Computed values

PBEsol predicts that ferroelectric lithium metaniobate has a Voigt–Reuss–Hill shear modulus of 67.22 GPa, an E_VRH of 169.1 GPa, an elastic constant C11 of 202.4 GPa, an elastic constant C12 of 61.29 GPa, an elastic constant C13 of 71.56 GPa and an elastic constant C33 of 237.3 GPa. In the lab, LiNbO3 (R3c) shows a shear modulus of 68 GPa, a Young's modulus of 170 GPa, a C11 of 203 GPa (single crystal, constant field), a C12 of 53 GPa (trigonal, single crystal, 298 K), a C13 of 75 GPa (single crystal, constant field) and a C33 of 240.1 GPa (single crystal, constant electric field, Brillouin scattering).
r²SCAN+rVV10 predicts that the (100) surface of Si5C [I-4m2] (7.1 Å film, hydrogen-capped) has an E_surf with the bulk solid and H₂ molecules as reference states of -0.238 J/m².
PBEsol gives the (100) surface of TaNiSi2 [Pmn21] (8.2 Å film) a workfunction of 4.37 eV.
PBEsol predicts that a slab model of the (110) surface of SnPtTe₄ (parent-cubic {100} orientation, thickness of about 11 Å, with replacement of the outermost platinum by zirconium) has an electron affinity (EA) of 4.65 eV.